| Compound | Symmetry | System | Functional | Remark | Result |
|---|---|---|---|---|---|
| Fr2LuAgBr6 | Fm-3m | - | AM05 | - | one-third of the trace of the high-frequency dielectric tensor 3.721; isotropically averaged refractive index n(λ → ∞) 1.929; Δn (n_e − n_o) 0.000 |
| KHCl2 | R-3m | - | DFT-LDA | doubtful | direction-averaged hole mass m_h (harmonic mean) 1.735 mₑ |
| ScAu5 | P4/mmm | - | PET-OMAD-S (machine-learned potential) | - | softest optical mode frequency at q = 0 (negative if unstable) 56.27 cm⁻¹ |
| Ti3Ni2Ag3 | P-62m | - | PBEsol+DMFT | - | max. long-lived d moment (PM state) 0.245 μB; maximum instantaneous local moment of a d shell 1.670 μB; ratio of the quasiparticle effective mass to the band mass 1.276 |
| Rb4HgSb2 | R-3m | - | GGA-PBEsol | - | single-crystal elastic constant C13 5.89 GPa; single-crystal elastic constant C33 29.85 GPa; single-crystal elastic constant C44 2.96 GPa; Poisson's ratio from the Hill-averaged bulk and shear moduli 0.307; longitudinal sound speed in the polycrystalline material 2.224 km/s; transverse acoustic velocity v_T in polycrystalline form 1.173 km/s |
| CsYZnSe3 | Cmcm | - | PET-OMAD-S (machine-learned potential) | - | formation enthalpy -1.43 eV/atom |
| LaY2Ga | P4/mmm | - | r²SCAN | - | density ρ 5.500 g/cm^3; mean NN distance 3.212 Å; a 3.562 Å; unit-cell edge length c 9.196 Å; average distance from the Ga site to its 12 nearest neighbors 3.250 Å |
| CaInSeS | R3m | on the lattice of CaYSeS | WC | - | computed bandgap 0.00 eV |